InGaZnO4 in the amorphous phase, Ga atom (bonded to 4 O; 2.44 Å from the defect) at interstitial H (charge -1; as a hydroxyl; nearest metals Ga at 2.4 Å, In at 2.5 Å, In at 2.7 Å, In at 2.9 Å and In at 3.1 Å) by LAK on r²SCAN geometries (remark: such values missed their lab check; a learned potential made the glass; metals trap two of the electrons, and in HSE06 such forms are almost never as stable as charge +1; includes a lasting rearrangement of the glass) → NQCC C_Q for Ga-71 20.9 MHz
amorphous Ga-Zn oxide (Ga:Zn = 1:1), Ga atom (bonded to 4 O at 1.79 to 1.85 Å), defect-free, quenched sample 2 by r²SCAN with semicore states (remark: such values missed their lab check; a learned potential made the glass) → NQCC C_Q for Ga-71 -18.1 MHz
amorphous In-Ga-Zn oxide (In:Ga:Zn = 3:2:1), Ga atom (bonded to 5 O at 1.81 to 2.01 Å), defect-free, quenched sample 1 by r²SCAN with semicore states (remark: such values missed their lab check; a learned potential made the glass; the sign means little, as η is near 1) → NQCC C_Q for Ga-71 24.8 MHz
non-crystalline In–Ga–Zn oxide with [In]:[Ga]:[Zn] = 3:1:1, Ga atom (neighbours O at 1.87, 1.90, 1.91 and 2.18 Å; H at 1.63 Å; nearest metal Zn at 2.98 Å; 1.63 Å from the defect) at an O vacancy holding one H (charge -1; as H on metal; the missing O was bonded to 3 In and 1 Ga; nearest metals Ga at 1.7 Å, In at 2.4 Å, In at 2.6 Å, In at 2.9 Å and In at 3.4 Å) by r²SCAN (remark: such values missed their lab check; a learned potential made the glass; it may ionize in a larger cell; metals trap two of the electrons, and in HSE06 such forms are almost never as stable as charge +1; includes a lasting rearrangement of the glass) → NQCC C_Q for Ga-71 -13.0 MHz, asymmetry parameter η of the electric field gradient tensor 0.08
amorphous indium-gallium oxide (1:2 In:Ga), Ga atom (bonded to 5 O; 3.97 Å from the defect) at an O vacancy holding two H (charge 0; as two H on metals; the missing O was bonded to 4 Ga; nearest metals Ga at 1.6 Å, Ga at 2.1 Å, Ga at 2.3 Å, Ga at 2.3 Å and Ga at 3.2 Å) by r²SCAN (remark: such values missed their lab check; a learned potential made the glass) → NQCC C_Q for Ga-71 -18.4 MHz, asymmetry parameter η of the electric field gradient tensor 0.67
amorphous Ga-Zn oxide (Ga:Zn = 1:2), Ga atom (bonded to 4 O at 1.81 to 1.93 Å), defect-free, quenched sample 1 by LAK on r²SCAN geometries (remark: such values missed their lab check; a learned potential made the glass) → NQCC C_Q for Ga-71 21.8 MHz
amorphous Ga-Zn oxide (Ga:Zn = 5:1), Ga atom (bonded to 4 O; 3.12 Å from the defect) at interstitial H (charge -1; as H on metal; nearest metals Ga at 1.5 Å, Ga at 1.8 Å, Ga at 3.0 Å, Ga at 3.1 Å and Ga at 3.2 Å) by HSE06 on r²SCAN geometries (remark: such values missed their lab check; a learned potential made the glass; usually not the lowest form at this charge) → NQCC C_Q for Ga-71 32.0 MHz
non-crystalline In–Ga–Zn oxide with [In]:[Ga]:[Zn] = 1:2:1, Ga atom (bonded to 4 O at 1.82 to 1.89 Å) (the higher in coupling of 2 such), sample 2, generated by quenching, no defect introduced by LAK on r²SCAN geometries (remark: such values missed their lab check; a learned potential made the glass) → NQCC C_Q for Ga-71 20.1 MHz